{"compound": "amorphous In-Ga-Zn oxide (In:Ga:Zn = 4:1:1)", "system": "In atom (neighbours O at 2.04, 2.04, 2.07, 2.33 and 2.48 Å; nearest metal In at 3.25 Å; 2.59 Å from the defect) at an O vacancy (charge +2; the missing O was bonded to 4 In; nearest metals In at 2.0 Å, In at 2.6 Å, In at 2.6 Å, In at 2.7 Å and In at 3.6 Å)", "method": "LAK on r2SCAN geometries", "remark": "such values missed their lab check, which had only other elements; a learned potential made the glass; includes a lasting rearrangement of the glass", "quadrupole coupling C_Q of ¹¹⁵In [MHz]": 317, "field-gradient asymmetry η": 0.61}
{"compound": "beta-Ga2O3 (010) (clean surface)", "system": "surface Ga atom (bonded to 3 O, and to O of the adsorbate; 0.2 Å below the adsorbate-free surface's top heavy atom) beside intact adsorbed hexafluoroacetylacetone (enol), coverage 0.73 per nm²", "method": "PBEsol ΔSCF on r2SCAN+rVV10 geometries", "remark": "its lab check passed, but had no case like this; the surface is metastable, as it has a lower form; at best metastable, as a reacted form is lower; a bond of the surface opens", "core-level Ga 2p3/2 binding-energy shift (relative to the substrate's own line) [eV]": 0.09}
{"compound": "zinc-blende ZnS", "space_group": "F-43m", "system": "Ar_{i} center", "method": "HSE06", "remark": "the carriers may be the host's own; a lower state may be missing; the host's gap may be too narrow; this method missed its lab check", "transition level above valence band (+2/0) [eV]": 1.15, "transition level below conduction band (+2/0) [eV]": 2.23}
{"compound": "the reaction SiH3CH3* → SiH2CH3* + H* on Si-terminated NbSi2(10-12) precovered with 5.2 I per nm²", "system": "1.53 nm² cell", "method": "harmonic transition-state theory on RPBE//rev-vdW-DF2", "remark": "the surface itself rearranges; an adsorbed state may be short-lived; the layer rearranges into a higher form than its reference, and a lower one may exist; the reactant is unbound in this method, so this means little", "log10 of the forward rate constant in s⁻¹ (200 °C)": 8.9, "log10 of the forward rate constant in s⁻¹ (300 °C)": 9.3, "log10 of the forward rate constant in s⁻¹ (400 °C)": 9.5}
{"compound": "cyclo-CH2CH2CH2CHCH adsorbed on the Hf/N-terminated HfN(100) surface", "method": "optB88-vdW//rev-vdW-DF2", "remark": "the same calculation in rev-vdW-DF2 missed its lab check on binding energies", "harmonic free energy of adsorption at 10 Pa (200 °C) [eV]": -0.04, "harmonic free energy of adsorption at 10 Pa (300 °C) [eV]": 0.23, "harmonic free energy of adsorption at 10 Pa (400 °C) [eV]": 0.51}
{"compound": "a-InGaZnO (In:Ga:Zn = 1:3:2)", "system": "Ga atom (neighbours O at 1.83, 1.89 and 1.93 Å; H at 1.55 Å; nearest metal Ga at 3.11 Å; 1.55 Å from the defect) at an O vacancy with one H 3.8 Å away (charge -1; as H on metal; the missing O was bonded to 3 Ga; the metals nearest to the vacant site are Ga at 1.4 Å, In at 2.1 Å, Zn at 2.4 Å, Ga at 3.3 Å and Ga at 3.4 Å)", "method": "r2SCAN", "remark": "not checked against measurements; a learned potential made the glass; metals trap two of the electrons, and in HSE06 such forms are almost never as stable as charge +1; without the cell's charged background, about 0.2 eV higher per unit of positive charge; with the core hole its sign may differ", "initial-state Ga 1s binding-energy shift (relative to its element's mean in the defect-free film) [eV]": -0.14, "initial-state Ga 1s binding-energy shift (relative to the same atom without the defect) [eV]": -0.23}
{"compound": "ZrSi2", "space_group": "Cmcm", "system": "Ir migration by the vacancy mechanism, on Si's site, paired with a vacancy of Si, axes c < a < b", "method": "PBEsol on r2SCAN geometries", "remark": "not checked against measurements; activation energies built on it missed their lab check", "migration barrier (along [001]) [eV]": 1.62, "upper bound on the migration barrier (within the (010) plane) [eV]": 1.62, "upper bound on the migration barrier (in all three dimensions) [eV]": 1.95, "top of the highest hop in which the guest moves (above the lowest guest-vacancy pair) [eV]": 1.62}
{"compound": "one nitrogen atom introduced into the amorphous Mo2C structure", "system": "in one cell, at the highest saddle of the easiest endless path, with nearby atoms Mo 1.95, Mo 1.96, Mo 2.03, Mo 2.17 Å away, without zero-point energy", "method": "r2SCAN", "remark": "not checked against measurements; for H in metallic glasses such barriers are mostly above the measured ones; a learned potential made the glass", "activation energy of permeation (per atom, from N2 gas) [eV]": 1.05, "activation energy of diffusion [eV]": 2.18}
{"compound": "scission by aqueous HF2⁻ of the Ge–N bond in a GeF3-NH2 cluster modeling the oxidized surface of germanium nitride", "system": "3 further explicit waters, etchant at 1 mol/L, a second alternative to the lowest path found, associative path", "method": "ωB97M-V/C-PCM//B3LYP-D4", "remark": "this method missed its lab check; rough, as a constrained structure stands in for a saddle", "Gibbs energy barrier at 25 °C (largest rise from the reactants or any minimum reached first) [kJ/mol]": 85.3}
{"compound": "cation-codoped polar orthorhombic HfO2 containing Sr (6.25% of cation sites) and Ta (12.5% of cation sites)", "system": "stress-free, one quasi-random Hf26Ta4Sr2O64 cell, single domain, axis 1 the long one and 3 along the polarization as counted from fluorite", "method": "HSE06", "remark": "not checked against measurements", "piezoelectric constant d33 [pm/V]": -1.0, "piezoelectric constant d31 [pm/V]": -8.6, "piezoelectric constant d32 [pm/V]": -1.6, "piezoelectric constant d15 [pm/V]": -5.1, "piezoelectric constant d24 [pm/V]": 7.4, "piezoelectric constant d33,f of a clamped film (along c) [pm/V]": -3.29}
{"compound": "rhodium incorporated at one Si lattice site 1.9 Å beneath the PtSi(011) surface (Si-terminated)", "system": "axes b < a < c", "method": "r2SCAN+rVV10 on rescaled rev-vdW-DF2 geometries", "remark": "the same calculation in rev-vdW-DF2 missed its lab check on pure metals", "substitution energy (Rh taken from solid Rh, Si returned to solid Si) [eV]": 1.56, "segregation energy (from the like site 5.1 Å deep, negative if this site is favored) [eV]": -0.11}
{"compound": "InAl3As4", "space_group": "P-43m", "system": "Nb_{In} center, an ordered alloy", "method": "HSE06", "remark": "a charge may not be stable", "highest stable charge [e]": 2, "lowest stable charge [e]": -1}
{"compound": "dissociation of adsorbed CH3CH2I into adsorbed CH3CHI and H on F-precovered Rh(111) (9.9 F atoms per nm²)", "system": "1.01 nm² cell", "method": "harmonic transition-state theory on r2SCAN+rVV10//rev-vdW-DF2", "remark": "the same calculation in rev-vdW-DF2 missed its lab check on clean surfaces' barriers; the slab's lower magnetic state isn't used", "log10 of the forward rate constant in s⁻¹ (200 °C)": 5.3, "log10 of the forward rate constant in s⁻¹ (300 °C)": 6.5, "log10 of the forward rate constant in s⁻¹ (400 °C)": 7.4}
{"compound": "a bilayer of BiTeBr (Te-Bi-Br from the bottom) in AbC CbA stacking", "system": "sites lettered from the bottom, anions in capitals", "method": "rev-vdW-DF2", "remark": "not checked against measurements; sensitive to the choice of valence shells", "energy relative to AbC AcB stacking [meV per unit cell]": 84.98, "interlayer spacing between the facing atomic planes [Å]": 3.854}
{"compound": "HfZrO4", "space_group": "Pc", "system": "Y_{Zr}-F_{O} complex, polar orthorhombic phase, Hf and Zr in alternate (001) planes, charge +1, spin 1/2, on the O site with 1 Hf and 2 Zr at a mean 2.11 Å, about C1 symmetry, nucleus: Hf with 7 O at 2.04 to 2.22 Å, 2.17 Å from the atom with the most spin", "method": "PBEsol on HSE06 geometries", "remark": "a lower, rearranged state exists; the isotropic part lacks core polarization", "isotropic ¹⁷⁷Hf hyperfine coupling a [MHz]": -15.0, "axial ¹⁷⁷Hf hyperfine coupling b (A∥ = a + 2b) [MHz]": -0.38}
{"compound": "amorphous In-Ga-Zn oxide (In:Ga:Zn = 1:2:1)", "system": "Zn atom (bonded to 4 O; 3.45 Å from the defect) at an O vacancy holding one H (charge +1; as H on metal; the missing O was bonded to 1 In and 2 Ga; nearest metals Ga at 1.6 Å, Ga at 2.8 Å, In at 2.8 Å, In at 2.9 Å and Zn at 3.2 Å)", "method": "HSE06 on r2SCAN geometries", "remark": "such values missed their lab check; a learned potential made the glass", "quadrupole coupling C_Q of ⁶⁷Zn [MHz]": 25.2}